First-principles data

According to r2SCAN+rVV10, the band of the O-H stretch of weakly hydrogen-bonded OH bonded to Si (2 modes per cell) at the reacting site before the step O-HfCl3* + H2O2 → O-HfCl2(OOH)* + HCl (earlier: HfCl4 binds at O-H and loses Cl as HCl) on (101) surface of α-cristobalite SiO2 with 4.9 Q³ silanols/nm² (computational cell 1.6 nm² in area) (remark: such values missed their lab check in r2SCAN+rVV10; rough for a hydrogen-bonded group) has an anharmonic wavenumber (Morse estimate) of 3589 cm-1.